{"formula": "V3Pb", "sg": "No. 223", "case": "constrained to the V3Pt lattice", "xc": "mBEEF", "near-Fermi-level density of states (DOS, window half-width ≈ 0.2 eV) [states/eV per atom]": 1.163}
{"formula": "Cs5HF4", "sg": "No. 12", "xc": "r²SCAN", "E_f [eV atom⁻¹]": -2.3}
{"formula": "BeHg3Te4", "sg": "No. 215", "xc": "PET-MAD-S 1.6 (machine-learned potential)", "cell volume per atom [Å3/atom]": 32}
{"formula": "Co2AgAl", "sg": "No. 156", "case": "uniaxial strain ∥ [1-100]: +2%", "xc": "EAM (force field)", "cell volume per atom [Å3/atom]": 14}
{"formula": "NiPdZn2As2", "sg": "No. 115", "case": "+1.5% strain along the [100] axis, no transverse cell relaxation", "xc": "BEEF-vdW", "near-Fermi-level density of states (DOS, window half-width ≈ 0.2 eV) [states/eV per atom]": 0.370, "energy relative to the unstrained structure [meV per atom]": 1.096, "stress along the uniaxial loading direction (positive for tension) [GPa]": 1.679}
{"formula": "rhombohedral Bi", "case": "uniaxial strain ∥ [1-100]: +1.5%", "experiment": "unstrained Bi (R-3m): smallest direct gap = 0.01 eV (semimetal, gap at L point, approximate)", "xc": "HSE06", "theoretical band gap [eV]": 0.0}
{"formula": "YSc2GaN4", "sg": "No. 47", "xc": "PBEsol", "orientationally averaged effective hole mass (harmonic average) [mₑ]": 0.354, "Hill shear modulus [GPa]": 116.0, "VRH-averaged elastic modulus E [GPa]": 291.3, "Poisson's ratio νH in the Hill approximation": 0.255, "polycrystalline longitudinal sound velocity [km/s]": 8.038}
{"formula": "TiPtPd2", "sg": "No. 123", "xc": "r²SCAN", "phonon contribution to the basal-plane electrical resistivity at 300 K [μΩ cm]": 11.40, "c-axis ρe-ph at 300 K [μΩ cm]": 10.95, "λep": 0.072, "conduction-electron mean free path at 300 K [nm]": 49.03}